DFT results

crystal & symmetry & system & method & remark & result \\
\hline
Cd3SnSe4 & I-42m & uniaxially strained by -2% along [100] & GGA-PBEsol & - & lowest optical-branch frequency at the BZ center (negative for an imaginary mode) 29.98 cm⁻¹ \\
CuAgGa2Br8 & C2 & - & GGA-PBEsol & doubtful & hole conductivity effective mass (directional harmonic mean) 3.144 m0 \\